compound & case & method & remark & result \\
\hline
clean m-HfO2(001) & C atom (bonded to O and Co, and to O of the surface; one of 2 alike) of intact adsorbed CoCp(CO)2, coverage 0.95 per nm² & HSE06 ΔSCF on r²SCAN+rVV10 geometries & not checked against measurements; the surface is metastable, as it has a lower form; a bond of the surface opens; less sure, as electrons probably drifted into a level that the hole pulls down & core-level C 1s binding-energy shift (relative to C bonded to O and Co in gaseous CoCp(CO)2) -0.32 eV \\
α-cristobalite SiO2(101) surface with 4.9 single silanol groups per nm² & C atom (in CH3AlClO3; bonded to 2 H, O and Al) of the adsorbed product of the step O-AlMeCl* + O3 → O-AlCl(CH2-OOOH)* (earlier: AlMe2Cl monomer binds at O-H and loses Me as CH4), coverage 0.61 per nm² & HSE06 ΔSCF on r²SCAN+rVV10 geometries & not checked against measurements; the product may have lower forms & shift in C 1s binding energy from that of C bonded to 3 H and Al in gas-phase dimethylaluminum chloride (DMAC) 1.19 eV \\